First-principles data

* the reaction CH3CH2OH* → CH2CH2OH* + H* on Rh(111) precovered with 2.5 Me-amd per nm², 1.57 nm² cell, Me-amd: N,N'-dimethylacetamidinate: rev-vdW-DF2 (remark: not checked against measurements) reaction energy at infinite separation of the adsorbed species 0.17 eV
* reaction Ru(cyclo[CCHCHCHCH])(Cp)* → Ru(Cp)* + cyclo[CCHCHCHCH]* on Al/Ru-terminated RuAl(110): RPBE//rev-vdW-DF2 (remark: this method puts whole depositions too far uphill; an adsorbate's ring lies on the surface, and has nearly left its metal) reaction energy at infinite separation of the adsorbed species -0.16 eV
* pristine α-quartz SiO₂(0001) reconstructed to close the surface with siloxane bridges, reaction H2S → SH* + H* (dissociative adsorption), lateral cell size 1.44 nm²: RPBE//r2SCAN+rVV10 (remark: not checked against measurements) reaction energy from separated reactants to product at the most stable site found 0.04 eV
* hydroxylated monoclinic HfO2(001), with 7.6 bridging OH per nm², reaction O-H* + O-Si(SiCl3)Cl2* → (O)2Si(SiCl3)Cl* + HCl (later ligand exchange; following O-H* + Si2Cl6 → O-Si(SiCl3)Cl2* + HCl; the grafted Si is bonded to two O and one OH of the surface; SiCl3 = trichlorosilyl), 1.06 nm² cell: RPBE//r2SCAN+rVV10 (remark: not checked against measurements) E(separated products) − E(initial state) 0.71 eV, reaction energy to separated products at the most favourable site found -0.17 eV